Calculated properties

According to vdW-DF2, Pt5TiGe3 in Amm2 has a DOS near E_F (about ±0.2 eV) of 0.471 states/eV per atom.
At the PBEsol+DMFT level, TaTi2SiC4 in P3m1 (-4.5% biaxial strain in the (10-10) plane) shows a largest screened d-shell local moment in the paramagnetic phase of 0.055 μB, a largest unscreened (instantaneous) d-shell local moment of 1.481 μB and a quasiparticle mass enhancement 1/Z of 1.034.